Computed values

Compound & Symmetry & System & Functional & Remark & ⁷⁵As isotropic hyperfine coupling constant a$_{iso}$ [MHz] & ⁷⁵As dipolar hyperfine coupling A$_{dip}$ (A∥ = A$_{iso}$ + 2A_dip) [MHz] \\
\hline
GaAs & - & Os$_{Ga}$, charge 0, spin 1/2, about C3v symmetry, nucleus: As with 4 Ga at 2.45 to 2.46 Å, 6.24 Å from the atom with the most spin, mean of 3 alike & r2SCAN on HSE06 geometries & sensitive to the k-mesh; the isotropic part lacks core polarization; in a test radical the isotropic part was over 25% off the all-electron value & 72.1 & 6.26 \\
quartz (SiO$_{2}$) & P3$_{2}$21 & Hf$_{Si}$–As$_{Si}$ complex, charge 0, spin 1/2, about C1 symmetry, nucleus: As with 4 O at 1.72 to 1.86 Å, part of the defect and with the most spin & HSE06 & this charge is never the stable one; the isotropic part lacks core polarization; in a test radical the isotropic part was over 25% off the all-electron value & 4028 & 105 \\
GaN & - & Mn$_{Ga}$–As$_{N}$ complex, charge -1, spin 5/2, about C3v symmetry, nucleus: As with 3 Ga at 2.25 Å and 1 Mn at 2.35 Å, part of the defect, 2.35 Å from the atom with the most spin & HSE06 & the isotropic part lacks core polarization; in a test radical the isotropic part was over 25% off the all-electron value & 37.4 & 0.96 \\